MnSe2O5 (space group C2/c, monoclinic) by r2SCAN+U → bulk over shear modulus 1.86, longitudinal sound speed 4.21 km/s, transverse sound speed 2.36 km/s, mean sound speed 2.62 km/s, Debye temperature 322 K, minimum lattice thermal conductivity 0.84 W/(m K)
Na5MnS4 (space group Pmmn) by DFT-r2SCAN → bulk over shear modulus 3.20, longitudinal sound speed 4.56 km/s, transverse sound speed 2.14 km/s, mean sound speed 2.41 km/s, Debye temperature 248 K, minimum lattice thermal conductivity 0.59 W/(m K)
Sc3S2 (space group R-3c) by DFT-r2SCAN (remark: metallic, and in good metals electrons carry most of the heat) → bulk over shear modulus 3.12, longitudinal sound speed 6.27 km/s, transverse sound speed 2.97 km/s, mean sound speed 3.34 km/s, Debye temperature 367 K, minimum lattice thermal conductivity 0.93 W/(m K)
strontium lanthanum aluminum antimonide (Sr2LaAl2Sb4) (space group C2/m, monoclinic) by r2SCAN+rVV10 (remark: metallic, and in good metals electrons carry most of the heat) → bulk over shear modulus 2.35, longitudinal sound speed 3.49 km/s, transverse sound speed 1.82 km/s, mean sound speed 2.03 km/s, Debye temperature 193 K, minimum lattice thermal conductivity 0.40 W/(m K)
copper zinc germanide (Cu5Zn2Ge) (space group I4/mmm, tetragonal) by DFT-r2SCAN (remark: metallic, and in good metals electrons carry most of the heat) → bulk over shear modulus 3.68, longitudinal sound speed 4.65 km/s, transverse sound speed 2.08 km/s, mean sound speed 2.34 km/s, Debye temperature 301 K, minimum lattice thermal conductivity 0.91 W/(m K)
SrPtGaAl2 intermetallic (space group I4mm, tetragonal) by DFT-r2SCAN (remark: metallic, and in good metals electrons carry most of the heat) → bulk over shear modulus 1.84, longitudinal sound speed 4.62 km/s, transverse sound speed 2.59 km/s, mean sound speed 2.89 km/s, Debye temperature 315 K, minimum lattice thermal conductivity 0.73 W/(m K)
tantalum nickel silicide (Ta3Ni4Si4) (space group Immm, orthorhombic) by DFT-r2SCAN (remark: metallic, and in good metals electrons carry most of the heat) → bulk over shear modulus 2.07, longitudinal sound speed 6.02 km/s, transverse sound speed 3.26 km/s, mean sound speed 3.64 km/s, Debye temperature 461 K, minimum lattice thermal conductivity 1.3 W/(m K)
Co28Ni intermetallic (space group I-43m, cubic) by DFT-r2SCAN (remark: metallic, and in good metals electrons carry most of the heat) → bulk over shear modulus 3.13, longitudinal sound speed 5.87 km/s, transverse sound speed 2.78 km/s, mean sound speed 3.13 km/s, Debye temperature 421 K, minimum lattice thermal conductivity 1.3 W/(m K)
Ti2O(PO4)2·2H2O (space group P-1) by DFT-r2SCAN → bulk over shear modulus 1.80, longitudinal sound speed 5.77 km/s, transverse sound speed 3.26 km/s, mean sound speed 3.63 km/s, Debye temperature 484 K, minimum lattice thermal conductivity 1.4 W/(m K)
BaPbTeO6 (space group P312, trigonal) by DFT-r2SCAN → bulk over shear modulus 2.45, longitudinal sound speed 4.54 km/s, transverse sound speed 2.34 km/s, mean sound speed 2.62 km/s, Debye temperature 305 K, minimum lattice thermal conductivity 0.79 W/(m K)
magnesium manganese iridium boride (Mg2MnIr5B2) (space group P4/mbm, tetragonal) by DFT-r2SCAN (remark: metallic, and in good metals electrons carry most of the heat) → bulk over shear modulus 1.93, longitudinal sound speed 5.18 km/s, transverse sound speed 2.87 km/s, mean sound speed 3.20 km/s, Debye temperature 406 K, minimum lattice thermal conductivity 1.1 W/(m K)
AgIn3P2Se2 (space group P-4m2, tetragonal) by r2SCAN+rVV10 → bulk over shear modulus 3.08, longitudinal sound speed 4.09 km/s, transverse sound speed 1.95 km/s, mean sound speed 2.19 km/s, Debye temperature 219 K, minimum lattice thermal conductivity 0.50 W/(m K)
C8H18N2O12Se2V2 (space group P-1) by r2SCAN+U+rVV10 → bulk over shear modulus 2.93, longitudinal sound speed 3.96 km/s, transverse sound speed 1.92 km/s, mean sound speed 2.15 km/s, Debye temperature 298 K, minimum lattice thermal conductivity 0.94 W/(m K)
BaTa(PO4)2 (space group C2/m, monoclinic) by DFT-r2SCAN → bulk over shear modulus 2.08, longitudinal sound speed 4.75 km/s, transverse sound speed 2.57 km/s, mean sound speed 2.86 km/s, Debye temperature 349 K, minimum lattice thermal conductivity 0.92 W/(m K)
magnesium indium fluoride (MgInF3) (space group C2/m, monoclinic) by r2SCAN+rVV10 → bulk over shear modulus 1.75, longitudinal sound speed 3.25 km/s, transverse sound speed 1.85 km/s, mean sound speed 2.06 km/s, Debye temperature 244 K, minimum lattice thermal conductivity 0.61 W/(m K)
iridium silicide (Ir3Si4) (space group Pnma, orthorhombic) by DFT-r2SCAN (remark: metallic, and in good metals electrons carry most of the heat) → bulk over shear modulus 2.00, longitudinal sound speed 5.67 km/s, transverse sound speed 3.11 km/s, mean sound speed 3.46 km/s, Debye temperature 423 K, minimum lattice thermal conductivity 1.1 W/(m K)